First-principles data

WC run on (100)-oriented Au3 Lu1 surface (Pmmn, no. 59), 9.8 Å thick layer (remark: doubtful) finished: DOS within ~0.2 eV of EF = 0.366 states/eV per atom
LDA run on (100)-oriented Al4 Ir1 Ni2 Pt1 surface (I4mm, no. 107), 10.1 Å thick layer finished: DOS within ~0.2 eV of EF = 0.401 states/eV per atom
SOGGA run on YPt2Sn (P63/mmc), (10-10) surface, 7.8 Å film finished: DOS within ~0.2 eV of EF = 0.722 states/eV per atom
vdW-DF3-opt2 run on Cu1 Ru2 Ti3 (P4/mmm, no. 123) finished: DOS within ~0.2 eV of EF = 0.721 states/eV per atom
PBEsol run on (100)-oriented Co1 Sn1 Ti1 surface (Pnma, no. 62), 12.4 Å thick layer finished: DOS within ~0.2 eV of EF = 0.657 states/eV per atom
PBEsol run on CoNi2Al2 (I4/mmm) (remark: doubtful) finished: DOS within ~0.2 eV of EF = 0.510 states/eV per atom
r2SCAN+rVV10 run on Co1 Rh4 (R3̄m, no. 166) finished: DOS within ~0.2 eV of EF = 1.223 states/eV per atom, DOS spin polarization near EF = -12.64 %, maximum local spin moment = 2.153 Bohr magnetons
BLYP run on (112̄0)-oriented Al3 Co1 surface (P3̄m1, no. 164), 8.4 Å thick layer finished: DOS within ~0.2 eV of EF = 0.698 states/eV per atom, DOS spin polarization near EF = -18.00 %, maximum local spin moment = 0.817 Bohr magnetons
LDA+SOC run on ScRhCu2 (I4/mmm), (100) surface, 7.3 Å film finished: DOS within ~0.2 eV of EF = 0.411 states/eV per atom
PBEsol+SOC run on MnFe2Ga (Fm-3m), (110) surface, 4.0 Å film (remark: not the ground state; doubtful: the run may have ended in a false, metastable or unconverged electronic or spin state) finished: DOS within ~0.2 eV of EF = 1.415 states/eV per atom, maximum local spin moment = 1.601 Bohr magnetons
r2SCAN run on (001)-oriented Ge1 La1 Pt2 surface (Cmcm, no. 63), 12.5 Å thick layer finished: DOS within ~0.2 eV of EF = 0.448 states/eV per atom
r2SCAN run on (110)-oriented Ge1 Pt1 Sn1 surface (F4̄3m, no. 216), 11.0 Å thick layer (remark: doubtful) finished: DOS within ~0.2 eV of EF = 0.374 states/eV per atom
LDA run on TiPdGe (P63mc), (11-20) surface, 8.4 Å film finished: DOS within ~0.2 eV of EF = 0.786 states/eV per atom
HSE06 run on (112̄0)-oriented C2 Nb1 Ta2 W1 surface (P3m1, no. 156), 4.6 Å thick layer finished: DOS within ~0.2 eV of EF = 0.547 states/eV per atom
MS0 run on Ni1 Rh4 (Immm, no. 71) finished: DOS within ~0.2 eV of EF = 1.290 states/eV per atom
PBEsol run on Ir1 Ru1 Sc1 Zr1 (F4̄3m, no. 216) finished: DOS within ~0.2 eV of EF = 0.255 states/eV per atom, GH = 85.41 GPa, E_Hill = 223.0 GPa, single-crystal elastic constant C11 = 314.8 GPa, single-crystal elastic constant C12 = 129.5 GPa, single-crystal elastic constant C44 = 80.89 GPa
r2SCAN run on Ti4InSiC2 (P-6m2), (11-20) surface, 6.1 Å film finished: DOS within ~0.2 eV of EF = 0.620 states/eV per atom
r2SCAN+rVV10 run on WRuNi2 (I-4m2), (100) surface, 7.4 Å film finished: DOS within ~0.2 eV of EF = 1.023 states/eV per atom
r2SCAN run on Ni4CuSe8 (F-43m), (001) surface, 14.8 Å film finished: DOS within ~0.2 eV of EF = 0.530 states/eV per atom
vdW-DF-C09 run on (311)-oriented In1 Pd3 surface (Pm3̄m, no. 221), 6.0 Å thick layer finished: DOS within ~0.2 eV of EF = 0.643 states/eV per atom
HSE06 run on ScZrTe (P4/nmm) finished: DOS within ~0.2 eV of EF = 0.535 states/eV per atom
r2SCAN run on Fe1 N1 Ti3 (Cmcm, no. 63) finished: DOS within ~0.2 eV of EF = 0.604 states/eV per atom
PBEsol run on SrIrCuZn (R3m), (11-20) surface, 8.6 Å film finished: DOS within ~0.2 eV of EF = 0.486 states/eV per atom
r2SCAN run on Ba1 Pd1 Sn3, slab cut parallel to the (100) plane, approx. thickness 10 Å, Au instead of the outermost Pd (remark: doubtful) finished: DOS within ~0.2 eV of EF = 0.303 states/eV per atom
r2SCAN+SOC run on Au6 Ba2 Sr1 (P6/mmm, no. 191) finished: DOS within ~0.2 eV of EF = 0.328 states/eV per atom
PBEsol run on (112̄0)-oriented Au1 Bi1 Ni1 Sn1 surface (P3m1, no. 156), 8.4 Å thick layer finished: DOS within ~0.2 eV of EF = 0.644 states/eV per atom
HSE06 run on (110)-oriented Cr1 Mo3 surface (P4/mmm, no. 123), 6.5 Å thick layer (remark: doubtful) finished: DOS within ~0.2 eV of EF = 0.597 states/eV per atom
r2SCAN run on (001)-oriented Cu4 Ni3 surface (C2/m, no. 12), 15.6 Å thick layer finished: DOS within ~0.2 eV of EF = 0.718 states/eV per atom, DOS spin polarization near EF = -51.63 %, maximum local spin moment = 0.699 Bohr magnetons
HSE06 run on Pt2 Th1 (I4/mmm, no. 139) finished: DOS within ~0.2 eV of EF = 0.254 states/eV per atom
PBEsol run on SrCoTeO5 (C2/c), (010) surface, 9.4 Å film finished: DOS within ~0.2 eV of EF = 0.363 states/eV per atom, DOS spin polarization near EF = -100 %, maximum local spin moment = 2.509 Bohr magnetons
r2SCAN run on LaZn2As2, (10-11) film, about 10 Å thick (on the ordered crystal's own axes), with Ga for the outermost Zn finished: DOS within ~0.2 eV of EF = 0.258 states/eV per atom
HSE06 run on TaNiGe (Pnma), (010) surface, 3.7 Å film finished: DOS within ~0.2 eV of EF = 0.339 states/eV per atom